DFT results

Co in Fm-3m, (111) surface, 18.3 Å film by PBE → computed bandgap 0.0 eV [observed: bulk Co (A1, Fm-3m): band gap = 0 eV (metallic, no gap)]
(100) theta-Al2O3 surface, 5.7 Å thin film by HSE06@PBE → ionization energy 8.4 eV
orthorhombic BaCaAl8 in Cmmm, #65 by PBE → E_f -0.2 eV atom⁻¹
MgGeN2 in R-3m by PBEsol → E_f -0.5 eV atom⁻¹
(10-10) hexagonal CdTe surface, 16.2 Å thin film by PBE → surface energy γ 0.2 J m-2
orthorhombic Ti2CN in Cmmm, #65 by PBE → density of states within about 0.4 eV of the Fermi energy 0.312 states/eV per atom
tetragonal Sn3Si in P-4m2, #115 by PET-OMat-S (machine-learned potential) → compression modulus 41 GPa
rock-salt HfN in Fm-3m, #225, neutral V_Hf defect, N-rich case, periodic cell with 32 atoms by PET-OMAD-S (machine-learned potential) → E_f -1.6 eV
(001) CrB-type CaSi surface, 5.8 Å thin film by r2SCAN → workfunction 3.6 eV
(001) pyrite IrTe2 surface, 6.5 Å thin film by PBE → surface energy γ 0.5 J m-2
Ti5Al2C3 MAX phase by r2SCAN → density of states within about 0.4 eV of the Fermi energy 0.324 states/eV per atom
tetragonal YSc2InN4 in I-4m2, #119, neutral V_N defect (next to 2 In, 3 Sc and 1 Y), in-plane strain: -0.75% biaxial, plane: (001), cell size: 40 atoms, μ_i = μ_i(pure element) by PBEsol → E_f 2.1 eV